First-principles data

DFT (r2SCAN) predicts that a complex of Sr incorporated on the Hf sublattice and Y incorporated on the Hf sublattice (Sr_{Hf}–Y_{Hf}) in HfO4Zr (Pc) (polar orthorhombic phase, Hf and Zr in alternate (001) planes, charge -1, atom: Y with 8 O at 2.11 to 2.61 Å, part of the defect) has an Y Bader charge q (ground state) of 2.22 e. DFT (r2SCAN) gives a complex of Y incorporated on the Al sublattice and a N interstitial (Y_{Al}–N_{i}) in wurtzite AlN (charge +3, atom: Y with 6 N at 2.14 to 3.05 Å, part of the defect) an Y Bader charge q (ground state) of 1.97 e. r²SCAN on r²SCAN+rVV10 geometries gives a surface Y atom (bonded to 5 O, and to 2 O of the adsorbate; 1.4 Å below the adsorbate-free surface's top heavy atom) beside reacted acetylacetone (enol) (split into C5H7O2 (on Y) and H (on O)) on hydroxylated bixbyite Y2O3(111) surface with 3.1 bridging OH groups per nm² (at a coverage of 0.52/nm²) (remark: other products may be lower) a ground-state QTAIM charge of Y of 2.25 e and a Q_Bader of Y (final state, incl. core-hole charge) of 2.57 e. DFT (r2SCAN) predicts that an extra Y atom in amorphous Ta50N32O18 (relaxed from the largest voids, mean over sites) (remark: a learned potential made the glass) has an Y Bader charge at the local minimum of 2.13 e, a Bader atomic volume of Y in the relaxed resting position of 13.0 Å3, an Y magmom, relaxed site of 0 Bohr magnetons and a first-neighbour distance of the Y atom at its local energy minimum of 2.20 angstrom. DFT (r2SCAN) gives an extra Y atom in amorphous Ru70Ta30 (relaxed from the largest voids, mean over sites) (remark: a learned potential made the glass) an Y Bader charge at the local minimum of 1.54 e, a Bader atomic volume of Y in the relaxed resting position of 13.5 Å3, an Y magmom, relaxed site of 0 Bohr magnetons and a first-neighbour distance of the Y atom at its local energy minimum of 2.68 angstrom. DFT (r2SCAN) predicts that an extra Y atom in amorphous Zr2Al2O7 (charge +3, mean over cells' lowest sites) (remark: a learned potential made the glass) has an electrons lost by Y according to Bader charge analysis of 2.27 e and a total magnetic moment of 0.0 Bohr magnetons. DFT (r2SCAN) gives Y diffusion via vacancies in Nb (Im-3m) (substitutional on the Nb site, paired with V_Nb) a Bader charge on Y at the saddle point of 1.20 e, an Y magnetic moment at the saddle point of 0 Bohr magnetons, a V_rel (saddle point) of 1.5 Å3 and a nearest yttrium-niobium distance at the transition state of 2.94 angstrom. DFT (r2SCAN) gives a complex of Y incorporated on the Zr sublattice and an O monovacancy (Y_{Zr}–V_{O}) in monoclinic O2Zr (charge -1, on the O site with 3 Zr at 2.05 to 2.16 Å, atom: Y with 6 O at 2.16 to 2.38 Å, part of the defect) (remark: the vacancy's electrons may be shared out unevenly) an Y Bader charge q (ground state) of 2.10 e.